r2SCAN+rVV10 gives Cu3Sn(001) [Pmmn] on top of ScS(100) [Fm-3m] a work of separation of 1.08 J/m², a shortest distance across of 2.78 Å and a contact potential of 1.86 eV.
r2SCAN+rVV10 predicts that PtGe(011) [Pnma] on top of SnO2(101) [P42/mnm] has a shortest distance across of 1.82 Å and an interface dipole of -0.89 eV.
DFT-r2SCAN predicts that OsB2 on 4H-SiC(000-1) has an interface energy of 1.75 J/m².
r2SCAN+rVV10 gives Ru(0001) [P63/mmc] on top of Sb2Se3(100) [Pnma] (remark: this method failed a lab check: work of separation) a work of separation of 2.21 J/m².
r2SCAN+rVV10 predicts that VIr3(110) [Pm-3m] on top of Ca3SiO(001) [Pnma] has a shortest distance across of 2.33 Å and an interface dipole of 2.75 eV.
a dielectric-dependent hybrid + spin-orbit coupling gives β-Al1.5Ga0.5O3/β-Al0.75Ga1.25O3 on β-Al0.75Ga1.25O3(001) an electron barrier from the first layer into the second of -0.669 eV, a computed first layer's gap of 6.831 eV and a computed second layer's gap of 5.937 eV.
a dielectric-dependent hybrid + spin-orbit coupling gives the SrGeO3/LaAl0.25Ga0.75O3 interface, pseudomorphic on SrGeO3(001) (remark: this method failed a lab check: barrier for electrons) an electron barrier from the first layer into the second of 3.071 eV.
r2SCAN+rVV10 predicts that Pd(001) on Sr2TiO4(001) (K2NiF4 structure) has a spacing of 2.38 Å.
r2SCAN+rVV10 gives TaAs(103) [I41md] on top of Nd2O3(0001) [P-3m1] a shortest distance across of 1.89 Å and an interface dipole of 1.54 eV.
r2SCAN+rVV10 with HSE06 band edges predicts that an Al3Sc(111)/monoclinic tungsten trioxide-type WO3(010) stack has an electron barrier of -0.06 eV.
r2SCAN+rVV10 predicts that Ti3AlC2(0001) [P63/mmc] on top of TiSb2(112) [I4/mcm] has a work of separation of 3.34 J/m², a shortest distance across of 2.72 Å and a contact potential of 0.09 eV.
DFT-r2SCAN gives N-doped NiGe(010)/Ge(001) interface (N on Ge site) (1.55×10¹⁴ per cm²) (remark: another sort of site lies lower; an idealized interface; this method failed its lab check) an energy relative to the main interface site (in place of Ge, in the interior of Ge) of 1.80 eV, an energy relative to the main interface site (in place of Ge, in the seventh atomic layer of Ge) of 1.76 eV, an energy relative to the main interface site (in place of Ge, in the third atomic layer of Ge) of 1.50 eV, an energy relative to the main interface site (in place of Ge, in the first atomic layer of Ge) of 0.35 eV, an energy relative to the main interface site (in place of Ge, in the first atomic layer of NiGe) of 0.00 eV and an energy relative to the main interface site (in place of Ge, in the second atomic layer of NiGe) of 0.78 eV.
DFT-HSE06 gives the InP(100) [F-43m]/ZnSe(100) [F-43m] heterojunction, coincidence cell 2 (remark: this method missed its lab check) a conduction offset (film less substrate) of -0.85 eV.
DFT-r2SCAN predicts that InAs(110) covered by Lu has an interface energy of -3.87 J/m².
a dielectric-dependent hybrid + spin-orbit coupling predicts that the KNbO3/KTa0.5Nb0.5O3 interface, pseudomorphic on SrTiO3(001) (remark: this method failed a lab check: barrier for electrons) has an electron barrier from the first layer into the second of 0.303 eV.
a dielectric-dependent hybrid + spin-orbit coupling gives the β-Al0.25Ga1.75O3/β-AlIn0.5Ga0.5O3 interface, pseudomorphic on β-Al0.25Ga1.75O3(010) an electron barrier from the first layer into the second of -0.236 eV, a computed first layer's gap of 5.310 eV and a computed second layer's gap of 5.156 eV.
r2SCAN+rVV10 predicts that PdSe(001) [P42/mbc] on top of LiCl(100) [Fm-3m] has a work of separation of 0.52 J/m², a shortest distance across of 2.45 Å and an interface dipole of 0.63 eV.
DFT-r2SCAN gives a Ru3Sc gate electrode on amorphous ZrO2 (remark: a learned potential made the glass; this method failed a lab check: effective work function on HfO₂) an effective work function of 3.875 eV.
DFT-r2SCAN predicts that O in place of N at the interface of Pd(001) on GaN(0001) (1.42×10¹⁴ per cm²) (remark: the reference site may not be converged; a lone dopant may differ; an idealized interface; this method failed its lab check on Si and Ge) has a segregation energy (from the interior of GaN) of -1.65 eV.
DFT-r2SCAN gives AlGaN2(0001) covered by Mg2La an interface energy of 0.16 J/m².
r2SCAN+rVV10 predicts that Pt2Ge3(100) [Pnma] on top of HfO2(101) [P42/nmc] (remark: this method failed a lab check: work of separation) has a work of separation of 1.00 J/m².
a dielectric-dependent hybrid + spin-orbit coupling predicts that LaScO3/La0.5Y0.5Sc0.75In0.25O3 on LaScO3(001) (remark: this method failed a lab check: barrier for electrons) has an electron barrier from the first layer into the second of 0.240 eV.
r2SCAN with hybrid band edges predicts that the interface between amorphous Y0.9Si0.1O1.55 and GaSb (remark: a learned potential made the glass; this method failed its lab check) has an electron barrier of 2.394 eV and a hole barrier of 3.114 eV.
r2SCAN with hybrid band edges predicts that amorphous Hf0.5Si0.5O1.71N0.19 on 4H-SiC (remark: a learned potential made the glass) has a hole barrier of 1.919 eV.